First-principles data

Within LDA (VWN), TiMoCu2 [P4mm, tetragonal] is found to have a N(E) within ~0.2 eV of EF of 1.052 states/eV per atom and a ⟨vF⟩ of 2.157 10⁵ m/s.